First-principles data

amorphous Al2O3 with 7.2 OH per nm², reaction PH3 → PH2* + H* (with the H going to the surface's O), 1.11 nm² cell, gas at 10 Pa / transition-state theory on HSE06-D3(BJ)//r2SCAN+rVV10 (remark: r2SCAN+rVV10 missed its lab check on sticking probabilities; includes a surface proton's move; one patch of a glass that a learned potential made; other bonds change too; the product can fall back, so it assumes a further step that takes 1 s; the slab has a lower form) / log10 of the net rate per site in s⁻¹, ignoring competing reactions (150 °C) -12.8 / log10 of the net rate per site in s⁻¹, ignoring competing reactions (250 °C) -12.4 / log10 of the net rate per site in s⁻¹, ignoring competing reactions (350 °C) -12.1 / log10 of the net rate per site in s⁻¹, ignoring competing reactions (450 °C) -11.9
amorphous InGaZnO4 with a low mass density of 5.24 g cm⁻³, O atom (bonded to 4 In; 3.60 Å from the defect) at an O vacancy (charge +2; the missing O was bonded to 1 In and 2 Ga; nearest metals Ga at 1.9 Å, Ga at 2.2 Å, In at 2.7 Å, Ga at 3.2 Å and Zn at 3.5 Å) / DFT-r2SCAN (remark: not checked against measurements; a learned potential made the glass; without the cell's charged background, about 0.2 eV higher per unit of positive charge; with the core hole its sign may differ) / initial-state O 1s binding-energy shift (relative to its element's mean in the defect-free film) 0.72 eV / initial-state O 1s binding-energy shift (relative to the same atom without the defect) -0.04 eV
monoclinic (P21/c) ZrO2 with Mn on 6.25% of the cation sites and compensating vacancies on 3.12% of the O sites, stress-free, one quasi-random Zr30Mn2O62 cell / HSE06 on r2SCAN+rVV10 geometries (remark: not checked against measurements) / highest filled level relative to the polar Pca21 phase's (aligned at the anions) -0.07 eV / lowest empty level relative to the polar Pca21 phase's (aligned at the anions) 0.17 eV
gaseous FNO, name: nitrosyl fluoride / ωB97M-V//ωB97X-D3(BJ) / O 2p share of the orbital emptied by vertical ionization 38 % / F 2p share of the orbital emptied by vertical ionization 35 % / N 2p share of the orbital emptied by vertical ionization 13 % / N 2s share of the orbital emptied by vertical ionization 12 % / root-mean-square radius of the orbital emptied by vertical ionization 1.3 Å
H-passivated Si(100)-2×1 with each dimer atom bonded to one H, reaction Si-H* + Ge2H6 → Si-GeH3* + GeH4, cell footprint 1.18 nm², gas pressure set to 10 Pa / transition-state theory on HSE06-D3(BJ)//r2SCAN+rVV10 (remark: r2SCAN+rVV10 missed its lab check on sticking probabilities; with estimated vibrations) / log10 of the rate constant of the reaction from the adsorbed state in s⁻¹ (250 °C) -10.1
gas-phase dissociative ionization e⁻ + TiCp → Ti⁺ + Cp + 2 e⁻ / B2GP-PLYP-D3(BJ)//ωB97X-D3(BJ) (remark: not checked against measurements; a ground state's spin is unsure) / thermochemical threshold energy at 0 K 10.31 eV
aqueous cleavage of the Si-Cl bond of Si(OSiH3)(OH)2-Cl (a cluster model of SiO2 with leftover Cl) by F⁻, plus 3 explicit H2O, etchant conc. 1 M, proceeding associatively / DLPNO-CCSD(T)/CBS//B3LYP-D4 plus ωB97M-V/SMD solvation (remark: this method missed its lab check; the change with temperature is unreliable) / log10 of the Eyring rate per bond in s⁻¹ (80 °C, 1 mol/L of etchant) 6.6
anatase TiO2 with 3 Ti replaced by Sc plus 1 Sc interstitial per 16 f.u., space group P1, lowest-energy configuration sampled, fully relaxed at zero pressure, a ≤ b in the parent anatase frame, single domain, strain held fixed, 0 K / DFT (LDA) (remark: the same calculation in r2SCAN+rVV10 missed its lab check; the cell is polar, so this may be a frozen ferroelectric's response) / lowest principal static permittivity 20.9 / middle principal static permittivity 86.3 / highest principal static permittivity 117
gas-phase reaction e + GaCl2(AsH3) → GaCl(AsH3) + Cl⁺ + 2e / ωB97M-V//ωB97X-D3(BJ) (remark: not checked against measurements) / thermochemical threshold energy at 0 K 15.18 eV
bond cleavage in Ta(NH)Br4* yielding TaNBr4* + H* on ε-TaN(10-11) terminated by N atoms / rev-vdW-DF2 / N-H distance in the transition state (breaking bond) 1.34 Å / magnitude of the transition state's imaginary frequency (rigid slab) 1592 cm-1 / net Bader charge on the adsorbate in the transition state -1.18 e / zero-point correction to the forward barrier -0.14 eV
Mo–O bond scission of MoO* to Mo* + O* over Mo(110) / rev-vdW-DF2 (remark: this method puts whole depositions too far uphill) / reaction energy (each species adsorbed separately) -0.46 eV
binding of C3H2O4²⁻ to [Al(C3H2O4)(H2O)4]⁺ in water to give [Al(C3H2O4)2(H2O)2]⁻ and 2 H2O, ligand, in any protonation state: malonate / PBE0-D3(BJ)/SMD//B3LYP-D4 with no outer waters (remark: the same calculation in ωB97M-V/SMD missed its lab check; the method's mean absolute error on like measurements is 8.8 log units) / log10 of the binding constant at 25 °C 19.8
amorphous HfO2 with 6.7 OH per nm², (cyclopentadienyl)tris(dimethylamido)hafnium adsorbed on a full inhibitor layer of trimethoxy(propyl)silane (bound by Si(nPr)(OMe)3 + H* → SiC5H13O2* + CH4O; 2.5 per nm²), less one molecule per cell,, 1.19 nm² cell / optB88-vdW//r2SCAN+rVV10 (remark: not checked against measurements; one patch of a glass that a learned potential made) / molecular adsorption energy (negative if bound) -1.33 eV
gaseous Rh(O2CH)2⁻, singlet, anion of: bis(formato)rhodium / ωB97M-V//ωB97X-D3(BJ) / electronic energy of the triplet relative to the singlet 0.20 eV
lone Mo atom on free-standing graphene with a N–O alternately co-doped double vacancy (4 rim atoms substituted) / RPBE on r2SCAN+rVV10 geometries (remark: not checked against measurements; leaving the opening costs more) / barrier to pass through the sheet from where it lands 0.19 eV
aqueous cleavage of the Si-O bond of SiF2-O in the ring SiF2O(SiH2O) (a cluster model of strained SiO2) by water, pure water, 3 explicit water molecules added, via the associative pathway / ωB97M-V/SMD//B3LYP-D4 (remark: this method missed its lab check) / Gibbs energy of the reactant complex relative to the separated reactants (25 °C) 25.7 kJ/mol / Gibbs energy of the first intermediate relative to the separated reactants (adduct, 25 °C) -31.7 kJ/mol / Gibbs energy of the second intermediate relative to the separated reactants (adduct, 25 °C) -38.7 kJ/mol / Gibbs energy of the product complex relative to the separated reactants (25 °C) -110.5 kJ/mol